Simulation summary

r²SCAN+rVV10 run on H-Ge(100) surface (2×1, 1 H on each dimer atom), etch step (*Ge)2(*GeH)GeH + N2O(g) → (*Ge)2GeH-O-*GeH + N2(g) (N2O inserting O into the Ge-Ge dimer bond), 1.28 nm² cell (remark: its k-points omit Γ, so the gap may be too wide) finished: calculated band gap of the thin slab before the reaction step, including surface states = 1.38 eV, calculated electronic band gap of the thin slab in the transition structure, with surface states included = 1.25 eV, calculated band gap Eg of the thin slab after reaction (surface states included, any gas-phase product removed) = 1.46 eV